First-principles data

Q: What does LAK give for akimotoite (MgSiO3) in R-3?
A: The calculated largest Eg near the Fermi energy is 7.345 eV and the calculated energy of the lowest unoccupied state relative to the highest occupied state is 7.345 eV.
Experimentally, MgSiO3 (enstatite, Pbca) has a band gap of 8.8 eV (300 K, normal-incidence specular reflectance).